Calculated properties

Task: estimate the HSE06 on r2SCAN+rVV10 geometries result for monolayer PtSe2 on a polar monolayer of α-In2Se3-type Al2Se3 (1×1 on 1×1 cells, the polar layer strained to fit, the polar layer's dipole away from PtSe2, which lies on its sixfold side) (remark: not checked against measurements).
Answer: computed band gap 1.3 eV